DFT results

AlBr₃(ads) on Al₃Ti(110) with Al termination / rev-vdW-DF2 / shortest bond from adsorbate Al to surface Ti: 2.72 Å / shortest bond from adsorbate Al to surface Al: 2.96 Å / shortest bond from adsorbate Br to surface Al: 2.52 Å / longest Al-Br bond length within the adsorbate: 2.56 Å